Sc₃Ga₄ (Immm) by r2SCAN+rVV10 -> calculated E_gap 0.00 eV
Cd₂GeS₄ (I4̄2m) by r2SCAN+rVV10 -> calculated E_gap 2.44 eV
CuMg₂InSe₄ (Cm) by HSE06 hybrid DFT -> calculated E_gap 1.03 eV
cadmium tin diphosphide chalcopyrite by G0W0 with spin-orbit coupling -> calculated E_gap 1.10 eV; vs observed: band gap 1.17 eV (chalcopyrite, direct, lowest interband transition A)
calcium monoaluminate (CaAl₂O₄) (P2₁) by HSEsol -> calculated E_gap 5.98 eV
wurtzite-stannite Cu₂HgSiS₄ by DD-RSH-CAM with spin-orbit coupling -> calculated E_gap 2.17 eV
Tl₂Cu₂SnTe₄ (Fmm2) by HSE06 hybrid DFT -> calculated E_gap 0.79 eV
chalcopyrite CdSiAs2 (I-42d) by HSE06 hybrid DFT -> calculated E_gap 1.44 eV; vs observed: band gap 1.6 eV
lambda-lanthanum orthoborate by r2SCAN meta-GGA -> calculated E_gap 5.25 eV
SrCu2O2 (I41/amd) by HSE06 hybrid DFT -> calculated E_gap 3.19 eV; vs observed: band gap 3.3 eV (tetragonal, direct)
mullite-type Bi₂Al₄O₉ by r2SCAN0 -> calculated E_gap 5.22 eV
K2NiF4-type Ca2SiO4 (I4/mmm) by DD-RSH-CAM -> calculated E_gap 7.93 eV
Tl₂Se₅ (C2/m) by HSEsol -> calculated E_gap 0.66 eV
zinc gallium sulfide (ZnGa₂S₄) (P4̄2m) by HSE06 hybrid DFT -> calculated E_gap 3.18 eV
Rb₂Nb₃Cl₉ (C2/m) by HSE06 hybrid DFT -> calculated E_gap 1.54 eV
Li₅YS₄ (Immm) by HSE06 hybrid DFT -> calculated E_gap 3.40 eV